DFT results

PdNi5Te4Se4 (space group Imm2) by PBEsol => density of states within about 0.4 eV of the Fermi level 0.602 states/eV per atom, energy of mixing from PdNi5Se8 and PdNi5Te8 in the F-43m structure 15.26 meV/atom
Sc2InGa4AlAs8 (space group Pm) by LDA (remark: doubtful: it includes the strain energy of another functional's geometry) => energy of formation -0.4 eV/atom
rhombohedral ZnPbF6 (space group No. 148), (11-20) face, 13.1 Å thick by r2SCAN+rVV10 => ionization energy 9.5 eV
trigonal NiAgCu4 (space group No. 164), (10-10) face, 9.0 Å thick by PBEsol+DMFT => largest lasting moment of a d shell in the paramagnet 0.399 μB, largest instantaneous moment of a d shell 1.013 μB, mass enhancement of the quasiparticles 1.799
In8P3Sb5 (space group R3m), neutral In vacancy (site 8 of 8), 48-atom cell, from the pure elements by AM05 (remark: doubtful: it includes the strain energy of another functional's geometry) => defect formation energy 2.5 eV
wurtzite AlAs, (11-20) face, 6.0 Å thick by rSCAN => ionization energy 5.8 eV; vs experiment: AlAs (F-43m): ionisation energy = 6 eV
orthorhombic GaNbO4 (space group No. 30) by HSE06 => lattice constant a 4.911 Å, lattice constant b 4.645 Å, lattice constant c 5.579 Å, density 5.915 g/cm³, mean distance to the nearest neighbour 1.907 Å, shortest distance between two atoms 1.870 Å
monoclinic Ge2Si (space group No. 8), Ge_{Si}⁰ (site 1 of 4), 72-atom supercell, Ge-rich conditions by r2SCAN => defect formation energy 0.1 eV
MgLa2P2, slab model of the (100) surface, thickness t ≈ 12 Å (ordered-cell indices), Sc substitution at the outermost La sites by r2SCAN => density of states within about 0.2 eV of the Fermi level 0.520 states/eV per atom
monoclinic TiSn4S5Se5 (space group No. 8), nanosheet, 1 ML by r2SCAN+D3(BJ) => energy of formation -0.6 eV/atom
V3Ni2 (space group I4/mmm) by MACE-MPA-0 (machine-learned potential) => volume 12 Å³/atom
tetragonal zircon BiVO4 (space group No. 141), P_{O}, substitution level 1/24 by r2SCAN => net spin moment of the cell 1 μB, largest spin moment on one atom 0.432 μB
orthorhombic SrCaMgP2 (space group No. 36), (110) face, 8.2 Å thick by LDA => ionization energy 3.3 eV
MoPd6Al (space group P4/mmm), Ta substituting for Mo, 1 in 4 by HSE06 => density of states within about 0.4 eV of the Fermi level 0.251 states/eV per atom, spin polarisation near the Fermi level 41.21 %, net spin moment of the cell 5.071 μB, largest spin moment on one atom 1.604 μB
triclinic Pb7STe6 (space group No. 2), Al_{Pb} (site 4 of 4), substitution level 1/14 by HSE06 => substitution energy 0.3 eV
C15 TiCo2 (space group Fd-3m), In substituting for Ti, 1 in 8 by PBEsol => density of states within about 0.4 eV of the Fermi level 1.406 states/eV per atom